## Mg3PdAg2 [P4/mmm]
r²SCAN results
T_c (μ* = 0.10): 0.00 K
T_c (μ* = 0.16): 0.00 K

## Ti3TaAl2C2 [P3m1, #156]
PBEsol+SOC results
T_c (μ* = 0.10): 0.00 K
T_c (μ* = 0.16): 0.00 K

## Ba2Sb [I4/mmm, #139]
PBEsol+SOC results
T_c (μ* = 0.10): 3.2 K
T_c (μ* = 0.16): 1.9 K

## Ca3Ni4Ga4 [I-43m, #217]
r²SCAN results
T_c (μ* = 0.10): 0.00 K
T_c (μ* = 0.16): 0.00 K

## BaSrPd2In4 [Amm2]
r²SCAN results
T_c (μ* = 0.10): 0.14 K
T_c (μ* = 0.16): 0.00 K

## MgTa3Ru4 [I4/mmm]
r²SCAN results
T_c (μ* = 0.10): 1.3 K
T_c (μ* = 0.16): 0.24 K

## Pt7Sb [Fm-3m]
r²SCAN results
T_c (μ* = 0.10): 2.4 K
T_c (μ* = 0.16): 1.2 K

## YNiAl3 [Pnma, #62]
r²SCAN results
T_c (μ* = 0.10): 0.00 K
T_c (μ* = 0.16): 0.00 K

## Ir5Sn7 [I4mm, #107]
r²SCAN results
T_c (μ* = 0.10): 0.42 K
T_c (μ* = 0.16): 0.00 K

## beta-ZrSi [Cmcm]
r²SCAN results
T_c (μ* = 0.10): 0.00 K
T_c (μ* = 0.16): 0.00 K

## WAlB [Cmcm]
PBEsol+SOC results
T_c (μ* = 0.10): 0.00 K
T_c (μ* = 0.16): 0.00 K

## MgCu4Sn [F-43m]
PBEsol+SOC results
T_c (μ* = 0.10): 0.00 K
T_c (μ* = 0.16): 0.00 K